Computed values

We ran rev-vdW-DF2 on the band of the skeletal bend at C bonded to four Si (mixed with the motion of the slab's own bonds; symmetric Si-C stretch of C bonded to four Si; one mode per cell) at the reacting site after the step Si2H6(g) → Si2H5* + H* (at the two atoms of one dimer (bare Si and bare C)) on clean Si(001)-2×1 (2.4 nm² cell) (remark: not checked against measurements; the product may have lower forms) and found that its integrated IR absorption intensity per cell, polarised along the surface normal is 0.1 km/mol.

When polar orthorhombic (Pca21) HfO2 with Al on 6.25% of the cation sites and Ta on 6.25% of the cation sites (film constrained in plane to the (001) net of the polar phase, biaxially strained by -2%, own lowest-energy orientation, alloy modeled by one Hf28Al2Ta2O64 SQS) is calculated with r²SCAN (remark: not checked against measurements), the shortest lattice parameter of the pseudocubic cell is 4.891 Å, the pseudocubic lattice parameter bpc, with apc ≤ bpc ≤ cpc is 5.151 Å and the largest pseudocubic lattice parameter is 5.269 Å.

When N2H4* → NH2NH* + H* on Ir(111) precovered with 7.8 CO/nm² (lateral cell area: 1.03 nm²) is calculated with harmonic transition-state theory on rev-vdW-DF2 (remark: this method missed its lab check on clean surfaces' barriers; the layer rearranges into a higher form than its reference, and a lower one may exist), the base-10 logarithm of the forward reaction rate constant in s⁻¹ at 200 °C is 5.7, the base-10 logarithm of the forward reaction rate constant in s⁻¹ at 300 °C is 7.0, the base-10 logarithm of the forward reaction rate constant in s⁻¹ at 400 °C is 7.9 and the log10 of the reverse rate constant in s⁻¹ at 300 °C, per site at unit coverages is 5.7.

When an O atom (bonded to 3 Ga at 1.84 to 2.03 Å) in amorphous Ga2O3 (defect-free, melt-quenched sample 7) is calculated with r²SCAN (remark: such values missed their lab check; a learned potential made the glass), the ¹⁷O quadrupole coupling C_Q (eQV_zz/h) is 5.36 MHz and the η (EFG) is 0.46.

We ran transition-state theory on PBEsol with r2SCAN+rVV10's prefactor on a single Ga adatom on 1L-WSe2 (remark: the same calculation in r2SCAN+rVV10 missed its lab check on barriers) and found that its per-path rate constant for hopping in the lowest-barrier direction at 25 °C is 1.7e+09 s⁻¹, its per-path rate constant for hopping in the lowest-barrier direction at 100 °C is 6.7e+09 s⁻¹, its per-path rate constant for hopping in the lowest-barrier direction at 250 °C is 3.2e+10 s⁻¹ and its per-path rate constant for hopping in the lowest-barrier direction at 400 °C is 7.7e+10 s⁻¹.

When Ta_{Zr}–Ge_{Zr} in monoclinic zirconia [P2_1/c] (charge 0, spin 1/2, about C1 symmetry, nucleus: Zr with 7 O at 2.05 to 2.28 Å, 3.65 Å from the atom with the most spin) is calculated with DD-PBE0 on HSE06 geometries (remark: hardly checked against measurements for such a metal; this charge is never the stable one; the isotropic part is numerically unsure by about 3 MHz; the isotropic part lacks core polarization), the isotropic ⁹¹Zr HFCC is -6.97 MHz.

We ran RPBE//r2SCAN+rVV10 on the reaction Sc* + 3 F* + NH3(g) → Sc vacancy + ScF2(NH2)(g) + HF(g) at a top Sc atom (originally bonded to 5 F) on fivefold-coordinated site on ScF3(100) (A = 1.62 nm² per surface cell) (remark: r2SCAN+rVV10 missed its lab check on which materials etch; includes a rearrangement of the surface; the vacancy's form may be peculiar to r2SCAN+rVV10) and found that its ΔE_rxn per atom removed (overall reaction) is 5.90 eV.

When an In atom (with a share of the trapped electrons; neighbours O at 2.18, 2.23, 2.25, 2.26 and 2.34 Å; nearest metal In at 2.78 Å; 1.97 Å from the defect) at an O vacancy with one H 2.3 Å away (charge -1; as H on metal; the missing O was bonded to 3 In; the metals nearest to the vacant site are In at 1.3 Å, In at 2.0 Å, In at 2.5 Å, In at 3.7 Å and In at 3.8 Å) in amorphous In-Ga-O with In:Ga = 3:1 is calculated with LAK ΔSCF on r2SCAN geometries (remark: not checked against measurements; a learned potential made the glass; the structure isn't a minimum in HSE06; it may ionize in a larger cell; metals trap two of the electrons, and in HSE06 such forms are almost never as stable as charge +1; without the cell's charged background, about 0.2 eV higher per unit of positive charge), the In 3d core-level binding energy shift relative to the In average in the defect-free film is -0.34 eV.

We ran r²SCAN on an O atom (bonded to 1 In, 1 Ga and 1 Zn; 3.81 Å from the defect) at an O vacancy with one H 2.7 Å away (charge -1; as H on metal; the missing O was bonded to 2 In and 2 Zn; the metals nearest to the vacant site are In at 1.7 Å, Zn at 1.9 Å, In at 2.0 Å, Zn at 2.7 Å and Ga at 3.6 Å) in amorphous mixed oxide of indium, gallium and zinc in the atomic proportions 5:1:6 (remark: such values missed their lab check; a learned potential made the glass; it may ionize in a larger cell; metals trap two of the electrons, and in HSE06 such forms are almost never as stable as charge +1) and found that its ¹⁷O quadrupole coupling C_Q (eQV_zz/h) is 4.22 MHz and its η (EFG) is 0.52.

When Mn substituting for Mo at the coincidence interface of tetragonal MoSi2(110) with Ti-terminated TiN(111) (solute at the most open of the Mo sites, 0.71 nm² of interface per solute, matching 4:9 surface unit cells, rotated 0.1°, TiN at 0.9% and 0.6% strain) is calculated with r²SCAN (remark: not checked against measurements; an idealized interface, with no sites tried inside the TiN), the E_seg relative to a substitutional site in bulk MoSi2 (negative if bound) is -0.74 eV.

When the 11 non-hydroxyl O atoms (those within 4 Å of the defect) at interstitial H (charge +1; as a hydroxyl; nearest metals In at 2.5 Å, In at 2.5 Å, In at 2.8 Å, In at 3.0 Å and In at 3.3 Å) in amorphous mixed oxide of indium, gallium and zinc in the atomic proportions 4:1:1 is calculated with r²SCAN (remark: not checked against measurements; a learned potential made the glass; without the cell's charged background, about 0.2 eV higher per unit of positive charge), the average O 1s XPS binding-energy shift (initial-state approximation, referenced to the same atoms without the defect) is 0.10 eV.

We ran RPBE on r2SCAN geometries on a single interstitial Pd atom in a-Ti42Si8N50 (inserted into the largest voids, then relaxed, average over sites) (remark: the same calculation in r2SCAN missed its lab check; a learned potential made the glass; an estimate, as the glass settled further at some sites; the glass settled further at some sites; single hops understate the barrier to diffusion) and found that its E_sol(TS) of the lowest-barrier hop, ref. bulk Pd is 1.50 eV.

When a Ru_{Ga} center in gallium nitride (charge +2, spin 1/2, about Cs symmetry, nucleus: Ru with 4 N at 1.88 to 1.93 Å, part of the defect and with the most spin) is calculated with PBEsol on HSE06 geometries (remark: not checked against measurements), the ¹⁰¹Ru quadrupole coupling constant CQ is 138 MHz.

When the gas-phase dissociative electron attachment e⁻ + WCl4(OiPr)2 → WCl4(OiPr)⁻ + OiPr is calculated with PBE0-D3(BJ)//ωB97X-D3(BJ) (remark: not checked against measurements), the thermochemical threshold at 0 K is 0.23 eV.

When the reaction Al(acac)(CH3)2* → Al(acac)(CH3)* + CH3* on Al/Cu-terminated η2-CuAl(001) (axes b < c < a) (acac: acetylacetonate) is calculated with harmonic transition-state theory on optB88-vdW//rev-vdW-DF2 (remark: the same calculation in rev-vdW-DF2 missed its lab check on barriers), the base-10 logarithm of the forward reaction rate constant in s⁻¹ at 200 °C is 8.5, the base-10 logarithm of the forward reaction rate constant in s⁻¹ at 300 °C is 9.2, the base-10 logarithm of the forward reaction rate constant in s⁻¹ at 400 °C is 9.7, the log10 of the reverse rate constant in s⁻¹ at 300 °C, per site at unit coverages is 3.8 and the base-10 logarithm of the reactive sticking coefficient at 300 °C is 0.0.

We ran r2SCAN+rVV10 on a Si_{i} center in ordered AlSb0.75As0.25 [P-43m] (ordered phase of the alloy) and found that its QTAIM charge of the Si atom with the defect in the +2 charge state is 0.10 e and its QTAIM charge of the Si atom with the defect in the 0 charge state is -0.91 e.